Computed values

Compound  Symmetry  System  Method  Remark  Result
4H-SiC (space group P6₃mc) in which Bi replaces 2.08% of the Si atoms (1.0×10²¹ cm⁻³)  -  dopants: neutral and periodic, site: quasi-cubic, neighbors: 4 C, lattice: undoped r2SCAN, site symmetry: 3m, SOC: off  HSE06 on r2SCAN geometries  not checked against measurements; another form is close in energy, and other methods may prefer it; one dopant per cell can't show mixed charge states  number of mobile carriers per dopant in the bands of the host 0.00
4H-silicon carbide  -  Feᵢ migration, path: the lowest for long-range travel within one plane, charge +2  DFT-r2SCAN  a change of spin could lower the barrier; not checked against measurements  diffusion energy barrier 2.47 eV
a free-standing (-111) film of 3 cation layers cut from monoclinic (P21/c) ZrO2  -  with 4 H2O taken up on each face per 44 Å² cell  r2SCAN+rVV10  not checked against measurements  energy with respect to the bulk monoclinic (P21/c) phase and isolated H₂O at 0 K -181.8 meV per cation
single interstitial Ir atom in a-SiO₂  -  E_F halfway between the valence and conduction band edges  DD-PBE0 on r2SCAN geometries  not checked against measurements; a learned potential made the glass  most stable charge state 1 e
cation-vacancy-compensated O-doped zinc blende AlN (O on 6.25% of anion sites, vacancies on 2.08% of cation sites)  -  unstrained Al₄₇N₄₅O₃ supercell  DFT-r2SCAN  not checked against measurements  lattice parameter a 4.367 Å
amorphous In-Ga-Zn oxide (In:Ga:Zn = 5:1:6)  -  O atom (bonded to 2 In and 2 Zn; 3.52 Å from the defect) at an O vacancy (charge 0; the missing O was bonded to 1 In and 3 Zn; nearest metals In at 1.5 Å, Zn at 1.5 Å, Zn at 2.4 Å, Zn at 2.9 Å and In at 3.5 Å)  DFT-r2SCAN  not checked against measurements; a learned potential made the glass; it may ionize in a larger cell; with the core hole its sign may differ  O 1s binding energy shift in the initial-state approximation, relative to the O mean in the pristine film -0.46 eV; O 1s binding energy shift without final-state effects, relative to the same atom in the absence of the defect -0.20 eV
BuOH adsorbed on bare Cu(111)  -  not dissociated, surface concentration 1.14E14 cm-2  r2SCAN+rVV10  -  shortest bond length between an O atom of the adsorbate and an Cu atom of the surface 2.17 Å; largest C-O bond length change, adsorbed minus free molecule 0.021 Å; largest C-H bond length change, adsorbed minus free molecule 0.011 Å
gas-phase dissociative ionization e⁻ + MoOCl(OtBu) → MoO(OtBu)⁺ + Cl + 2 e⁻  -  -  PBE0-D3(BJ)//ωB97X-D3(BJ)  not checked against measurements  thermochemical reaction threshold ΔE(0 K) 11.78 eV
copper impurity at the Σ5 (210)[001] symmetric tilt boundary in fcc aluminum  -  interstitial solute, areal density 1.12 nm⁻²  DFT-r2SCAN  -  d_min(Cu-Al) 2.44 Å; extra boundary-normal displacement of the grains compared with the clean boundary (positive = expansion) 0.10 Å
free-standing slab model of the anatase (I41/amd) TiO₂ (001) surface containing 6 cation layers  -  2 by 2 cell, each surface having taken up 1 NH₃ for every 57 Å²  r2SCAN+rVV10  not checked against measurements  surface stress along the 7.55 Å cell edge (tensile positive) -0.14 N/m; surface stress in the in-plane direction orthogonal to the 7.55 Å edge of the surface cell (positive values tensile) 1.18 N/m; magnitude of the surface shear stress along the 7.55 Å cell edge 0.00 N/m
the reaction CHNH2* → NH2* + CH* on Si-terminated PtSi(011) (axes b < a < c)  -  -  harmonic transition-state theory on r2SCAN+rVV10//rev-vdW-DF2  the same calculation in rev-vdW-DF2 missed its lab check on barriers  log10 k_fwd (s⁻¹) at 200 °C 0.4; log10 k_fwd (s⁻¹) at 300 °C 2.4; log10 k_fwd (s⁻¹) at 400 °C 3.9
the reactant complex of the gas-phase insertion ZrCl4 + SiF2 → Zr(SiClF2)Cl3  -  singlet  PW6B95-D3(BJ)//ωB97X-D3(BJ)  not checked against measurements  relative enthalpy at 298 K (vs. separated reactants) -37.0 kJ/mol
amorphous phase of InGaZnO₄ (270 K/ps quench)  -  O atom (bonded to 1 In, 1 Ga and 1 Zn; 2.75 Å from the defect) at an O vacancy holding one H (charge -1; as H on metal; the missing O was bonded to 1 In, 1 Ga and 2 Zn; nearest metals Zn at 1.7 Å, Zn at 1.8 Å, Ga at 1.8 Å, In at 2.6 Å and Zn at 3.3 Å)  LAK on r2SCAN geometries  such values missed their lab check; a learned potential made the glass; it may ionize in a larger cell; metals trap two of the electrons, and in HSE06 such forms are almost never as stable as charge +1; the sign means little, as η is near 1  NQCC C_Q for ¹⁷O 3.82 MHz
iron  No. 229  N at a vacancy trap site, ferromagnetic phase, 5 Fe in the first shell of N, counting vacancy creation, N₂ gas as the nitrogen source  PBEsol on rescaled RPBE geometries  not checked against measurements  solution energy without ZPE correction 1.22 eV; heat of solution with the ZPE correction calculated in RPBE 1.24 eV
beta-Si3N4  P63/m  Fe on Si's site, charge 0, spin 2, about Cs symmetry  DD-PBE0 on HSE06 geometries  the ground state is unsure  integrated spin density summed over all Fe sites 3.50 electrons; integrated spin density summed over all N sites 0.39 electrons; integrated spin density summed over all Si sites 0.11 electrons
amorphous ternary oxide containing indium and zinc in a mole ratio of 1 to 3  -  In atom (with a share of the trapped electrons; neighbours O at 2.12, 2.14, 2.23 and 2.27 Å; nearest metal Zn at 2.65 Å; 2.04 Å from the defect) at an O vacancy holding one H (charge -1; as H on metal; the missing O was bonded to 1 In and 3 Zn; nearest metals Zn at 1.5 Å, Zn at 1.8 Å, In at 2.0 Å, Zn at 2.5 Å and Zn at 3.1 Å)  DFT-r2SCAN  not checked against measurements; a learned potential made the glass; it may ionize in a larger cell; metals trap two of the electrons, and in HSE06 such forms are almost never as stable as charge +1; without the cell's charged background, about 0.2 eV higher per unit of positive charge; with the core hole its sign may differ  In 1s binding energy shift in the initial-state approximation, relative to the In mean in the pristine film 0.40 eV; In 1s binding energy shift without final-state effects, relative to the same atom in the absence of the defect 0.29 eV
isolated system of one neutral nitrogen atom and one neutral tellurium atom  -  lowest-energy spin-unrestricted solution found  scalar-relativistic r2SCAN  -  N↑ − N↓ at 0.45 Å separation 3; N↑ − N↓ at 0.5 Å separation 3; N↑ − N↓ at 0.6 Å separation 3; N↑ − N↓ at 0.7 Å separation 1; N↑ − N↓ at 0.8 Å separation 1; N↑ − N↓ at 0.9 Å separation 3
a free-standing (100) film of 4 cation layers cut from cubic (Fm-3m) HfO2  -  bare  LDA on r2SCAN+rVV10 geometries  not checked against measurements  energy of the parent bulk crystal relative to the bulk monoclinic (P21/c) phase 166.0 meV per cation
α-quartz SiO2  P3221  Pt on Si's site, net spin 1 μB at charge -3 and 0 μB at charge -4  DFT-r2SCAN  one charge is never the lowest (negative U); an unsure charge correction; such values missed their lab check  reorganization energy in charge state -3, from the optimized geometry of charge state -4 1.28 eV; Huang–Rhys factor S for relaxation in charge state -3 from the geometry of charge state -4 36; effective mode energy in charge state -3, one-dimensional -3/-4 configuration coordinate 28 meV; reorganization energy in charge state -4, from the optimized geometry of charge state -3 1.26 eV; Huang–Rhys factor S for relaxation in charge state -4 from the geometry of charge state -3 50; effective mode energy in charge state -4, one-dimensional -3/-4 configuration coordinate 20 meV
Si-terminated fluorite CoSi₂(111) joined to a like-terminated fluorite CoSi₂(111) slab through 11.4 × 10¹⁴ atoms cm⁻² of fluorine  -  bottom-to-top order, close-packed directions parallel, both leads aligned  DFT-r2SCAN  an idealized interface; a lower structure may exist  Bader charge per area on the F (positive = electron loss) -10.0 e/nm²
NiPr₂⁻ + GeCl₃ fragmentation channel in DEA to gaseous GeCl₃(NiPr₂)  -  -  r2SCAN-D4//ωB97X-D3(BJ)  not checked against measurements  thermochemical reaction threshold ΔE(0 K) 2.02 eV
silicon-I  -  (Sn_Si + C_Si) complex, global-minimum configuration found for each charge state  DFT-HSE06  -  defect relaxation volume for q = 0 -12.8 Å^3; slope of the defect formation energy versus biaxial strain in the (001) plane (tensile positive) for charge state 0 98 meV/%; rate of change of the formation energy with uniaxial-stress tensile strain along [110], q = 0, lowest value over orientations 39 meV/%; strain sensitivity of the defect formation energy under [110] uniaxial tensile stress, signed maximum over orientations (q = 0) 53 meV/%
tantalum nitride  No. 189  Clᵢ, lowest-energy site, Cl kicks out N and occupies its site, Cl coordinated by 5 Ta and 3 N, host N displaced off-lattice  DFT-r2SCAN  rough, from a coarse k-mesh  defect relaxation volume 17.1 Å^3
HCOO overlayer on Ru(0001)  -  slab area 1.02 × 10⁻¹⁴ cm² per cell  RPBE//rev-vdW-DF2  a forced packing, past saturation  Ē_f per adsorbate (θ = 11.8 nm⁻², zero of energy: H₂O(g), CH₄(g), H₂(g)) 3.04 eV
gas-phase reaction Si(OCH3)3(CH2CH2CH3) + C6H5OH → Si(OCH3)2(OC6H5)(CH2CH2CH3) + CH3OH  -  second reactant: a molecular model of a phenolic hydroxyl; surface modeled: an oxidised carbon mask, or a resist  transition-state theory with Eckart tunneling on ωB97M-V//ωB97X-D3(BJ)  not checked against measurements  log10 rate constant (cm3 molecule-1 s-1, 100 °C, high-P limit) -28.9; log10 rate constant (cm3 molecule-1 s-1, 200 °C, high-P limit) -26.4; log10 rate constant (cm3 molecule-1 s-1, 300 °C, high-P limit) -24.7; log10 rate constant (cm3 molecule-1 s-1, 400 °C, high-P limit) -23.5
amorphous 1:3:2 indium-gallium-zinc oxide  -  Ga atom (bonded to 4 O; 2.39 Å from the defect) at interstitial H (charge -1; as a hydroxyl; nearest metals Ga at 2.4 Å, Ga at 2.5 Å, Ga at 2.5 Å, Ga at 2.7 Å and In at 3.3 Å)  DFT-r2SCAN  not checked against measurements; a learned potential made the glass; it may ionize in a larger cell; metals trap two of the electrons, and in HSE06 such forms are almost never as stable as charge +1; without the cell's charged background, about 0.2 eV higher per unit of positive charge; with the core hole its sign may differ  Ga 1s binding energy shift in the initial-state approximation, relative to the Ga mean in the pristine film -0.11 eV; Ga 1s binding energy shift without final-state effects, relative to the same atom in the absence of the defect 0.41 eV
the gas-phase reaction La(NEt2)3 → LaH(NEt2)2 + EtN=CHMe  -  -  ωB97M-V//PBE0-D3(BJ)  not checked against measurements; the saddle lies below the separated products  one-step enthalpic barrier at 298 K 87.8 kJ/mol; G_TS − G_reactants at 298 K and 1 bar, single step 87 kJ/mol; G_TS − G_reactants at 500 K and 1 bar, single step 86 kJ/mol; G_TS − G_reactants at 700 K and 1 bar, single step 86 kJ/mol
titanium difluoride  No. 225  -  optB88-vdW//rev-vdW-DF2  not checked against measurements; open d shells are described poorly without a U  G_f at 200 °C vs. solid Ti and F₂ gas at 1 bar (harmonic) -2.694 eV per atom; G_f at 300 °C vs. solid Ti and F₂ gas at 1 bar (harmonic) -2.638 eV per atom; G_f at 400 °C vs. solid Ti and F₂ gas at 1 bar (harmonic) -2.582 eV per atom
one H atom + free-standing SV graphene (one C vacancy)  -  -  rev-vdW-DF2 on r2SCAN+rVV10 geometries  r2SCAN+rVV10 missed the one such barrier measured; partly strain, at r2SCAN+rVV10's lattice constant  energy of the membrane-crossing transition state relative to the separated atom and sheet -3.85 eV; energy relative to ½ H2 (at the transition state for passing through) -1.43 eV; energy relative to an adatom on the pristine sheet (at the transition state for passing through) -2.90 eV
an adatom of Hf on free-standing monolayer 1T-PtSe2  -  -  dielectric-dependent range-separated hybrid r2SCAN  an unsure charge correction; such values missed their lab check  charge-state transition level (+2/+1) referenced to the VBM -0.08 eV; charge-state transition level (+2/+1) under the CBM 2.56 eV; position of the +2/+1 defect transition level relative to E_vac -6.53 eV
gas-phase reaction PH2(NEtMe) → PH2(NHMe) + C2H4  -  -  transition-state theory on CCSD(T)//PBE0-D3(BJ)  not checked against measurements  log10 k_uni (s⁻¹) in the high-pressure limit at 200 °C -18.6; log10 k_uni (s⁻¹) in the high-pressure limit at 300 °C -13.0; log10 k_uni (s⁻¹) in the high-pressure limit at 400 °C -9.1
the aqueous cleavage of the Si-N bond of Si(OH)3-NH2 (a cluster model of silicon nitride) by water (helped by acetic acid)  -  3 further explicit waters, etchant at 1 mol/L, associative path  ωB97M-V/C-PCM//B3LYP-D4  this method missed its lab check; ωB97M-V's Si-N barriers are far below those from measured etch rates  ΔG‡ at 25 °C (maximum rise in G from the reactants or any prior minimum) 24.8 kJ/mol; per-bond log10 TST rate (rate in s⁻¹) for 1 M etchant at T = 25 °C 8.4